* VSe (P6$_3$/mmc, No. 194): r2SCAN+rVV10 density ρ 5.94 g/cc, formation energy ΔE$_{cp}$ relative to the most competing phases -112 meV per atom, cohesive energy E$_c$ 4.88 eV atom⁻¹
* Fr$_2$KSb (P6$_3$/mmc, No. 194): r2SCAN+rVV10 density ρ 4.91 g/cc, formation energy ΔE$_{cp}$ relative to the most competing phases 2 meV per atom
* LaAuRuO$_4$ (Pmc2$_1$, No. 26): r2SCAN+U maximum atomic magnetic moment μ$_{max}$ 1.07 μB, saturation magnetization 0.00 T, magnetic energy difference ΔE = E$_{other}$ − E$_{FM}$ (lowest-energy other order) -138 meV per magnetic atom
* CuGa$_3$O$_3$ (P6$_3$/m, No. 176), treated as non-magnetic: r²SCAN density ρ 5.78 g/cc, cohesive energy E$_c$ 4.01 eV atom⁻¹, electronic density of states at the Fermi level N(E$_F$) 0.096 per eV per atom